Simulation summary

monoclinic HfO2 (space group P21/c), La on Hf's site, charge -1 by r²SCAN => interatomic distance r(La–O) to the 4th closest O atom 2.39 Å, bond-stretching force constant k between La and its 4th closest O atom 3.7 eV/Å², lanthanum–oxygen separation for the 5th to 6th closest neighbouring oxygen atoms 2.42 Å, bond-stretching force constant k between La and its 5th through 6th closest O atoms 3.3 eV/Å², interatomic distance r(La–O) to the 7th closest O atom 2.43 Å, bond-stretching force constant k between La and its 7th closest O atom 3.3 eV/Å²
indium gallium zinc oxide (space group #160), substitutional lanthanum on the zinc site, ordered structure, +1 charge state by GGA-PBEsol (remark: its small supercell probably lowers the symmetry) => nearest-neighbor La–O distance 2.20 Å, spring constant for stretching between lanthanum and the closest oxygen atom 9.1 eV/Å², 2nd shortest La-O interatomic distance around La 2.24 Å, radial La–O force constant kr (2nd closest neighbouring O atom) 8.2 eV/Å², distance from La to each of its 3rd to 4th closest O neighbors 2.26 Å, radial force constant per pair for the 3rd to 4th shortest La–O distances 7.7 eV/Å²